With B3LYP-D4/C-PCM with 12 explicit outer waters, we obtain for [Sb(HO2)2(OH)4]- (solvent: water) (octahedral, singlet, ligand bound by 2 O, protonated at O ×2; ligand, in any protonation state: peroxide) a ⟨r(Sb–O_lig)⟩ of 2.083 angstrom, an average Sb–O(hydroxide) bond length of 2.007 angstrom, a number of H-bonds donated by the solute to the outer waters of 3 and a no. of H-bonds accepted from outer H₂O of 8.